Calculated properties

crystal	theory	nearest surface Cu distance from adsorbate C [angstrom]	nearest surface Cu distance from adsorbate N [angstrom]	nearest surface Cu distance from adsorbate O [angstrom]	maximum C-H bond length within the adsorbate [angstrom]	maximum C-N bond length within the adsorbate [angstrom]	C–O bond distance in the adsorbate [angstrom]
Cu(111) with adsorbed CHNCHO	rev-vdW-DF2	1.93	2.01	2.22	1.11	1.37	1.24